| Formula | Space group | System | Method | Remark | Result |
|---|---|---|---|---|---|
| hydroxylated (0001) surface of α-Al$_2$O$_3$, carrying 15.3 bridging OH per nm², with 4.4 HCl per nm² adsorbed | - | removal of one surface atom as H2O(g), 1.37 nm² cell | rev-vdW-DF2//r²SCAN+rVV10 | not checked against measurements; an upper bound | ΔE$_{removal}$ at the most favorable site found, with any ligands drawn from the surface 1.26 eV |
| gas-phase ion-pair formation e⁻ + Ga(CH2tBu)Cl2 → Ga(CH2tBu)Cl⁺ + Cl⁻ + e⁻ | - | - | r²SCAN-D4//ωB97X-D3(BJ) | not checked against measurements | thermodynamic threshold (T = 0 K) 7.37 eV |
| a free-standing (100) film of 6 cation layers cut from brookite (Pbca) TiO2 | - | indexed on a 9.2 × 5.4 × 5.1 Å cell, with 1 × (O added as a peroxide) on each face per 28 Å² cell | one-shot HSE06 on r²SCAN+rVV10 orbitals and geometries | not checked against measurements; the k-mesh can miss a band edge | ionisation potential averaged over the two faces 8.88 eV |
| gas-phase reaction GaCl2(OiPr) → GaCl(OiPr) + Cl | - | - | ωB97M(2)//PBE0-D3(BJ) | not checked against measurements | bond-breaking enthalpy at 298 K 413.0 kJ mol⁻¹ |
| wurtzite AlN | P63mc | interstitial H next to interstitial N, charge -2, atom: N with 1 N at 1.55 Å and 3 Al at 1.79 to 1.89 Å, part of the defect | HSE06 ΔSCF on r²SCAN geometries | such values missed their lab check | N 1s core-level shift relative to the perfect crystal -1.48 eV |
| Si dangling bond back-bonded to three C atoms near the Al$_2$O$_3$/4H-SiC(0001) interface | - | 0.9 Å into the 4H-SiC from interface 1, the Si face, (0001), of 4H-SiC against Al2O3, total charge +1, reaction: Si-H + H on an anion → bare Si + H2 | HISS | one path at one site in one model; the end was held apart, and is no minimum; the H2 is bound to the site; the same calculation in HSE06 missed its lab check | energy of the final state relative to the neutral dangling bond alone, H2 in the gas and a hole at the valence edge of 4H-SiC -1.83 eV |
| gaseous GaH2(OH2) | - | name: aquadihydridogallium | ωB97M-V//ωB97X-D3(BJ) | - | Ga 4p contribution to the hole orbital after ionisation without geometry relaxation 55 %; Ga 4s contribution to the hole orbital after ionisation without geometry relaxation 20 %; H 1s contribution to the hole orbital after ionisation without geometry relaxation 17 %; proportion of the orbital losing an electron on vertical ionization that is not described by the free atoms' occupied shells 7 %; rms radius of the hole orbital for vertical ionization 1.7 Å |
| the reaction SiF2N(CH3)2* → SiFN(CH3)2* + F* on Si-terminated MnP-type RhSi(011) (axes b < a < c) | - | - | RPBE//rev-vdW-DF2 | not checked against measurements | ΔE$_r$ (each adsorbed species calculated separately) -0.15 eV |
| loss of one CH$_3$CH(CH$_2$)CH$_3$ ligand from Al(CH$_3$CH(CH$_2$)CH$_3$)2Br* to form Al(CH$_3$CH(CH$_2$)CH$_3$)Br* and CH$_3$CH(CH$_2$)CH$_3$* on aluminum-terminated Al$_3$Ti(110) | - | - | RPBE//rev-vdW-DF2 | this method puts whole depositions too far uphill | ΔE$_r$ (each adsorbed species calculated separately) -0.49 eV |
| amorphous In-Ga-Zn oxide (In:Ga:Zn = 1:3:2) | - | H atom (of a hydroxyl; nearest O at 0.988 and 1.63 Å; its O has Ga at 1.91 Å (which has 5 O), Zn at 2.38 Å (5 O), In at 2.44 Å (4 O)) at interstitial H (charge -1; as a hydroxyl; nearest metals Ga at 2.4 Å, Ga at 2.5 Å, Zn at 2.6 Å, Zn at 2.7 Å and In at 2.8 Å) | HSE06 on r²SCAN geometries | such values missed their lab check, which had only other elements; a learned potential made the glass; metals trap two of the electrons, and in HSE06 such forms are almost never as stable as charge +1 | ²H quadrupole coupling constant C_Q 0.214 MHz; asymmetry η$_Q$ of the quadrupole coupling tensor 0.10 |
| the reaction RhO(hfac)* → RhO* + hfac* on Rh(111) | - | hfac: hexafluoroacetylacetonate | harmonic transition-state theory on RPBE//rev-vdW-DF2 | - | base-10 logarithm of the forward reaction rate constant in s⁻¹ at 200 °C 3.5; base-10 logarithm of the forward reaction rate constant in s⁻¹ at 300 °C 5.1; base-10 logarithm of the forward reaction rate constant in s⁻¹ at 400 °C 6.3; log10 of the backward rate constant in site⁻¹ s⁻¹ at 300 °C and unit coverages 10.6 |
| atomic O on hydroxylated monoclinic ZrO$_2$(001) bearing 7.5 bridging OH per square nanometre | - | coverage 0.93 per nm² | ωB97M-V//r²SCAN+rVV10 | not checked against measurements; a bond of the surface opens | binding energy to the surface (negative if bound) -2.16 eV; adsorption energy with respect to 1/2 O$_2$(g) 0.52 eV |
| gas-phase dissociative ionization e⁻ + Al(iPr)Cl → AlCl + iPr⁺ + 2 e⁻ | - | - | CCSD(T)//ωB97X-D3(BJ) | not checked against measurements | thermodynamic threshold (T = 0 K) 8.45 eV |
| HfF$_4$ (100) | - | reaction Hf(HCOO)2* + 2 F* → Hf vacancy + HfF2(HCOO)2(g) at a top Hf atom (originally bonded to 6 F), 1.52 nm² cell | ωB97M-V//r²SCAN+rVV10 | not checked against measurements | energy required for desorption of the etch product 4.78 eV |
| CH2C(C)CH adsorbed on Ru(10-15) | - | - | rev-vdW-DF2 | - | adsorbate net charge from Bader charge analysis -0.89 e; work-function difference between the surface with and without the adsorbate, one adsorbate per 1.35 nm² -0.18 eV; highest-frequency harmonic mode of the adsorbate 3084 cm-1 |
| amorphous oxide with a metal composition of In:Ga:Zn = 3:1:2 | - | O atom (bonded to 2 In and 2 Zn at 1.90 to 2.24 Å), defect-free, quenched sample 2 | r²SCAN | such values missed their lab check; a learned potential made the glass | nuclear quadrupole coupling constant C_Q of ¹⁷O -1.85 MHz; asymmetry η$_Q$ of the quadrupole coupling tensor 0.64 |
| amorphous SiO$_2$ surface bearing 4.1 OH groups per nm² | - | reaction O-[C3H9Si]* + Hf(OtBu)4 → O-Hf(OtBu)3* + [C3H9Si]OtBu (Hf(OtBu)4 = tetrakis(tert-butoxo)hafnium) at a full inhibitor layer of (dimethylamino)trimethylsilane (bound by SiMe3(NMe2) + H* → SiC3H9* + C2H7N; 2.8 per nm²), less one molecule per cell,, 1.45 nm² cell | HSE06-D3(BJ)//r²SCAN+rVV10 | not checked against measurements; one patch of a glass that a learned potential made; the slab has a lower form | transition-state energy relative to the separated reactants 2.27 eV; barrier height measured from the adsorbed state 3.27 eV; adsorbed-product state energy with respect to the isolated reactants 1.72 eV; ΔE, separated reactants → separated products 0.01 eV |
| cubic Laves phase YAl$_2$ | - | r2SCAN structure | PBEsol | - | areal ballistic conductance for transport normal to the (001) plane 0.433 ×10¹⁵ S/m²; areal ballistic conductance for transport normal to the (110) plane 0.442 ×10¹⁵ S/m²; areal ballistic conductance for transport normal to the (111) plane 0.435 ×10¹⁵ S/m² |
| gas-phase reaction ZrCl4(OH2) → ZrCl4 + H2O | - | - | a collision-limit estimate on ωB97M-V//PBE0-D3(BJ) | not checked against measurements | log10 of the upper limit to the high-pressure-limit rate constant (s⁻¹) at 200 °C 9.3; log10 of the upper limit to the high-pressure-limit rate constant (s⁻¹) at 300 °C 10.4; log10 of the upper limit to the high-pressure-limit rate constant (s⁻¹) at 400 °C 11.2 |
| Cl adatom on the Si-terminated (110) surface of Mo$_5$Si$_3$ | - | - | rev-vdW-DF2 | this method missed its lab check | ΔE$_{ads}$ (negative for stable adsorption) -3.89 eV; formation energy relative to HCl(g) and H$_2$(g) -1.61 eV |
| polar orthorhombic (Pca21) HfO2 with uncompensated vacancies on 1.56% of the O sites | - | (111) film at 0% biaxial strain, Hf32O63 cell, uniform polarization reversal through the tetragonal structure | r²SCAN+rVV10 | not checked against measurements | energy barrier for polarization reversal 83.5 meV per formula unit; relative energy of the reversed state (initial state = 0, dopants not redistributed) 0.0 meV per formula unit; P$_s$ = ΔP/2 along the c axis 54.6 μC cm⁻²; spontaneous polarization in the film thickness direction 31.9 μC cm⁻² |
| Al$_2$Cu | I4/mcm, no. 140 | interstitial phosphorus, under 1 bar of P2, if no compound forms | r²SCAN | not checked against measurements | log10 of the phosphorus solubility (atoms per host atom) at 100 °C -7.0; log10 of the phosphorus solubility (atoms per host atom) at 400 °C -5.9; log10 of the phosphorus solubility (atoms per host atom) at 800 °C -5.2 |
| gaseous bis(acetylacetonato)zinc (Zn(acac)2) | - | C atom (bonded to 3 H and C; one of 4 alike), isolated molecule | r²SCAN+rVV10 | - | d_C-H 1.09 Å; length of the C–C bond 1.50 Å |
| amorphous oxide with a metal composition of In:Ga:Zn = 1:2:1 | - | O atom (bonded to 4 In; 2.93 Å from the defect) at an O vacancy holding one H (charge -1; as H on metal; the missing O was bonded to 1 In, 2 Ga and 1 Zn; nearest metals Ga at 1.8 Å, In at 2.0 Å, In at 2.2 Å, Zn at 2.5 Å and In at 3.2 Å) | LAK on r²SCAN geometries | such values missed their lab check; a learned potential made the glass; the structure isn't a minimum in HSE06; metals trap two of the electrons, and in HSE06 such forms are almost never as stable as charge +1 | nuclear quadrupole coupling constant C_Q of ¹⁷O 2.21 MHz |
| EtCp/NiAl(110) (Al/Ni-terminated) | - | 1.64 nm² cell | rev-vdW-DF2 | not checked against measurements | mean reaction energy per adsorbate for forming the adlayer from CH$_4$(g) and H$_2$(g), at 0.6 nm⁻² 6.45 eV; mean reaction energy per adsorbate for forming the adlayer from CH$_4$(g) and H$_2$(g), at 1.2 nm⁻² 6.50 eV; mean reaction energy per adsorbate for forming the adlayer from CH$_4$(g) and H$_2$(g), at 1.8 nm⁻² 6.51 eV; mean reaction energy per adsorbate for forming the adlayer from CH$_4$(g) and H$_2$(g), at 2.4 nm⁻² 6.57 eV; mean reaction energy per adsorbate for forming the adlayer from CH$_4$(g) and H$_2$(g), at 4.3 nm⁻² 6.81 eV |
| monoclinic HfO$_2$ | - | defect pair of an aluminum dopant on a hafnium site and a nitrogen dopant on an oxygen site, charge +3, spin 1/2, on the O site with 3 Hf at a mean 2.08 Å, about C1 symmetry, nucleus: Al with 4 O at 1.81 to 1.89 Å and 1 N at 1.92 Å, part of the defect, 1.92 Å from the atom with the most spin | DD-PBE0 on HSE06 geometries | - | aluminum-27 nuclear quadrupole coupling eQV_zz/h 11.4 MHz; atomic spin population (Voronoi partitioning) 0.011 electrons |
| the reaction cyclo[CH(O)CHCHCHCHCH]* → C6H6* + O* on Mo(110) | - | - | harmonic transition-state theory on RPBE//rev-vdW-DF2 | - | base-10 logarithm of the forward reaction rate constant in s⁻¹ at 200 °C 10.7; base-10 logarithm of the forward reaction rate constant in s⁻¹ at 300 °C 11.1; base-10 logarithm of the forward reaction rate constant in s⁻¹ at 400 °C 11.4; log10 of the backward rate constant in site⁻¹ s⁻¹ at 300 °C and unit coverages -6.8 |
| gas-phase dissociation GeH2(PMe3) → GeH(PMe3) + H | - | - | r²SCAN-D4//ωB97X-D3(BJ) | not checked against measurements | BDE at 0 K 2.86 eV |
| interstitial oxygen just below the palladium (100) surface | - | 1.6 O atoms/nm², most stable site 2.15 to 4.3 Å deep | RPBE on rescaled rev-vdW-DF2 geometries | the same calculation in rev-vdW-DF2 missed its lab check on pure metals | energy change on absorbing O from H$_2$O(g) and releasing H$_2$(g) (negative if energetically favourable) 3.11 eV; energy relative to adsorbed O 1.68 eV |
| tetragonal TiPbO$_3$ | P4mm, no. 99 | interstitial cobalt | r²SCAN with HSE06 band edges + a hydrogenic model with r²SCAN's band mass | a lower state may be missing; less sure for a partly filled d or f shell; the host's gap is unsure | (+/0) level relative to the valence band maximum 3.04 eV; (+/0) level's depth below the conduction band minimum 0.01 eV |
| Ir | Fm$\bar{3}$m, no. 225 | Al_Ir-C_i pair, 108-site supercell, 2.18 Å apart, sharing 4 host neighbours, C beside 5 Ir | RPBE on rescaled r²SCAN geometries | not checked against measurements; the interaction reaches far, so further shells and periodic images may matter | binding energy E$_b$ (positive values indicate an attractive interaction) 0.005 eV |
| bare W(110) | - | reaction SiH(NMe2)3 → Si(NMe2)3* + H* (SiH(NMe2)3 = tris(dimethylamino)silane) at a full inhibitor layer of (dimethylamino)trimethylsilane (bound by SiMe3(NMe2) → SiC5H14N* + ½ H2; 2.0 per nm²), less one molecule per cell,, 1.48 nm² cell | rev-vdW-DF2//r²SCAN+rVV10 | not checked against measurements | adsorbed-product state energy with respect to the isolated reactants -2.76 eV |